Within r2SCAN + T-matrix and Boltzmann transport, substitutional iron on the silicon site in 3C-silicon carbide (No. 216) (charge +1, 1 unpaired electron, no free-carrier scattering, 1e20 defects/cm³) (remark: this method missed its lab check on dopants that give free carriers; the defect's scattering is probably a little low; leaves out scattering by the defect's spin or reorientation) is found to have a mean defect-induced phonon scattering rate at 2 THz of 0.14 ns⁻¹, a mean defect-induced phonon scattering rate at 3 THz of 0.82 ns⁻¹, a mean defect-induced phonon scattering rate at 4 THz of 3.7 ns⁻¹, a mean defect-induced phonon scattering rate at 6 THz of 130 ns⁻¹, a mean defect-induced phonon scattering rate at 8 THz of 120 ns⁻¹ and a mean defect-induced phonon scattering rate at 12 THz of 76 ns⁻¹.